DFT results

YInN2 (space group R-3m)
functional: PET-MAD-S 1.6 (machine-learned potential)
bulk modulus: 185 GPa

AlGaPAs (space group R3m)
functional: PBE0
calculated band gap: 2.58 eV

B2PSb (space group R3m)
functional: revPBE
mean electron mass: 0.31 electron masses

Hf2PtAl (space group Pmmm)
functional: DFT (r2SCAN)
density of states within about 0.4 eV of the Fermi level: 0.750 states/eV per atom

Bi2SeTe2, free-standing 2D crystal
functional: PBE+D3(BJ)
calculated smallest direct gap: 1.254 eV

BaCaZr2O6 (space group Amm2)
functional: DFT (r2SCAN)
volume: 14.5 Å³ per atom

CuNiMnIn (space group P4/nmm), (1,1) superlattice
functional: DFT (LDA)
net moment: 0.95 μB per atom

CuAgIn2S4 (space group P-4m2), (2,2) superlattice
functional: DFT-PBEsol
volume: 22.2 Å³ per atom